DFT results

When ordered W0.5Mo0.5O3 (space group P4cc) (-0.75% uniaxial strain along [001]) is calculated with AM05, the mean electron effective mass is 0.22 m_e.

We ran PBEsol on La3YO6 (space group Cm) and found that its mean electron effective mass is 1.19 m_e.

When the potassium lanthanum tin oxide KLaSn2O6 (space group P4/mmm) is calculated with WC, the mean electron effective mass is 0.17 m_e.

When ordered In0.25Sc0.75N (space group Pmm2) (+1% biaxial strain in the (001) plane) is calculated with PBE (remark: doubtful), the mean electron effective mass is 0.38 m_e.

We ran RPBE+D3 on CdZnSi2O6 (space group R3) and found that its mean electron effective mass is 0.32 m_e.

When tungsten trisulfide (space group P4/ncc) is calculated with PBEsol (remark: doubtful), the mean electron effective mass is 0.39 m_e.

We ran r²SCAN+rVV10 on calcite-type cadmium carbonate and found that its mean electron effective mass is 0.55 m_e.

When wurtzite magnesium oxide (space group P6_3mc) (at 3 GPa) is calculated with PW91, the mean electron effective mass is 0.36 m_e.

When the lead magnesium fluoride Pb2MgF6 (space group P-3m1) is calculated with PBE, the mean electron effective mass is 0.76 m_e.

We ran r2SCAN on ordered SnS0.5Se0.5 (space group Pmn2_1) (+1% uniaxial strain along [001]) and found that its mean electron effective mass is 0.21 m_e.

We ran PBE on Sn2GeSiO8 (space group Pm) (+0.5% biaxial strain in the (001) plane) and found that its mean electron effective mass is 0.21 m_e.

We ran PBE on the barium titanium tin oxide Ba3Ti2SnO9 (space group Cmmm) (at 10 GPa) (remark: doubtful) and found that its mean electron effective mass is 1.46 m_e.

We ran r²SCAN+rVV10 on WMo3S6Se2 (space group Cm) (remark: doubtful) and found that its mean electron effective mass is 0.59 m_e.

We ran r²SCAN+rVV10 on Ba2ZrGeO6 (space group Amm2) (on the lattice of Pb2ZrGeO6) (remark: doubtful) and found that its mean electron effective mass is 0.60 m_e.

In the lab, GaP (F-43m) shows an electron mass of 0.25 m_e (n-type, cyclotron mass, B along [100], pulsed-field cyclotron resonance). When 2H-gallium phosphide (+0.8% uniaxial strain along [11-20]) is calculated with PBEsol, the mean electron effective mass is 0.18 m_e.

We ran PBEsol on ordered AlP0.375As0.625 (space group Amm2) (on the lattice of Ga8P3As5) and found that its mean electron effective mass is 0.31 m_e.

When the cadmium tin oxide CdSn5O6 (space group Pm) is calculated with rVV10 (remark: doubtful), the mean electron effective mass is 0.68 m_e.

When the indium aluminum oxide InAlO3 (space group R32) is calculated with LDA, the mean electron effective mass is 0.26 m_e.

Measurements on In2O3 (Ia-3) find an electron mass of 0.3 m_e (crystalline). When corundum-type indium(III) oxide (space group R-3c) is calculated with LDA, the mean electron effective mass is 0.15 m_e.

When zinc-blende Si0.5Ge0.5 is calculated with optB88-vdW, the mean electron effective mass is 0.27 m_e.

We ran r²SCAN+D3(BJ) on Ga2PAs (space group P3m1) and found that its mean electron effective mass is 0.18 m_e.

We ran BLYP on PZT 50/50 (space group P4/mmm) (remark: doubtful) and found that its mean electron effective mass is 0.86 m_e.

When the magnesium zinc oxide Mg2ZnO3 (space group Immm) (+1.5% biaxial strain in the (001) plane) is calculated with PBE, the mean electron effective mass is 0.29 m_e.

In experiments on unstrained ZnS (hexagonal (C6v)), the electron mass is 0.28 m_e (single crystal). When 8H-zinc sulphide (+2% biaxial strain in the (0001) plane) is calculated with GLLB-SC, the mean electron effective mass is 0.20 m_e.